First-principles data

[r2SCAN] a-InGaZnO (In:Ga:Zn = 4:1:1), In atom (bonded to 5 O; 3.08 Å from the defect) at an O vacancy holding two H (charge 0; as two H on metals; the missing O was bonded to 3 In and 1 Ga; nearest metals In at 2.2 Å, In at 2.2 Å, In at 2.2 Å, Ga at 2.3 Å and In at 3.1 Å) (remark: such values missed their lab check, which had only other elements; a learned potential made the glass): ¹¹⁵In nuclear quadrupole coupling constant (C_Q) = -114 MHz, electric field gradient asymmetry parameter = 0.14
[HSE06 on r2SCAN geometries] a-InGaZnO (In:Ga:Zn = 5:1:3), In atom (bonded to 6 O; 3.51 Å from the defect) at an O vacancy holding one H (charge +1; as H on metal; the missing O was bonded to 3 In and 1 Zn; nearest metals In at 2.0 Å, In at 2.2 Å, Zn at 2.2 Å, In at 2.7 Å and In at 3.5 Å) (remark: such values missed their lab check, which had only other elements; a learned potential made the glass): ¹¹⁵In nuclear quadrupole coupling constant (C_Q) = -244 MHz
[HSE06 on r2SCAN geometries] amorphous In2O3 (a-In2O3), In atom (bonded to 5 O and 1 H; to 6 O without the defect; 2.32 Å from the defect) at an O vacancy holding one H (charge +1; as H on metal; the missing O was bonded to 4 In; nearest metals In at 1.9 Å, In at 2.2 Å, In at 2.3 Å, In at 2.5 Å and In at 3.7 Å) (remark: such values missed their lab check, which had only other elements; a learned potential made the glass): ¹¹⁵In nuclear quadrupole coupling constant (C_Q) = 291 MHz
[HSE06 on r2SCAN geometries] a-InGaZnO (In:Ga:Zn = 3:1:2), In atom (bonded to 6 O; 3.81 Å from the defect) at an O vacancy holding one H (charge +1; as H on metal; the missing O was bonded to 2 In, 1 Ga and 1 Zn; nearest metals Zn at 2.0 Å, In at 2.1 Å, Ga at 2.3 Å, In at 2.5 Å and Zn at 3.2 Å) (remark: such values missed their lab check, which had only other elements; a learned potential made the glass): ¹¹⁵In nuclear quadrupole coupling constant (C_Q) = -144 MHz
[LAK on r2SCAN geometries] amorphous InGaZnO4 (cooled at 3 K/ps), In atom (bonded to 5 O; to 6 O without the defect; 3.53 Å from the defect) at interstitial H (charge +1; as a hydroxyl; nearest metals Zn at 2.5 Å, In at 2.6 Å, Ga at 2.9 Å, Zn at 2.9 Å and Zn at 3.1 Å) (remark: such values missed their lab check, which had only other elements; a learned potential made the glass; includes a lasting rearrangement of the glass): ¹¹⁵In nuclear quadrupole coupling constant (C_Q) = 342 MHz
[HSE06 on r2SCAN geometries] a-InGaZnO (In:Ga:Zn = 2:1:2), In atom (bonded to 5 O; 2.68 Å from the defect) at interstitial H (charge -1; as a hydroxyl; nearest metals Zn at 2.6 Å, In at 2.7 Å, In at 2.7 Å, In at 2.8 Å and Zn at 3.0 Å) (remark: such values missed their lab check, which had only other elements; a learned potential made the glass; metals trap two of the electrons, and in HSE06 such forms are almost never as stable as charge +1; includes a lasting rearrangement of the glass): ¹¹⁵In nuclear quadrupole coupling constant (C_Q) = -207 MHz
[r2SCAN] a-InGaZnO (In:Ga:Zn = 1:4:1), In atom (bonded to 5 O at 2.04 to 2.39 Å), defect-free, quenched sample 1 (remark: such values missed their lab check, which had only other elements; a learned potential made the glass): ¹¹⁵In nuclear quadrupole coupling constant (C_Q) = -224 MHz, electric field gradient asymmetry parameter = 0.76
[HSE06 on r2SCAN geometries] amorphous In-Ga-Zn oxide (In:Ga:Zn = 1:3:2), In atom (bonded to 5 O; 3.99 Å from the defect) (the lower in coupling of 2 such) at an O vacancy (charge +2; the missing O was bonded to 2 In, 1 Ga and 1 Zn; nearest metals Ga at 2.1 Å, In at 2.3 Å, Zn at 2.5 Å, In at 2.7 Å and Ga at 3.6 Å) (remark: such values missed their lab check, which had only other elements; a learned potential made the glass; includes a lasting rearrangement of the glass): ¹¹⁵In nuclear quadrupole coupling constant (C_Q) = -302 MHz